Computed values

Task: estimate the rVV10 result for half-Heusler TiCoSb in F-43m ((001)-plane biaxial strain: -1.2%).
Answer: elastic strain energy 4.810 meV/atom and ⟨σ∥⟩ (tension positive) -3.538 GPa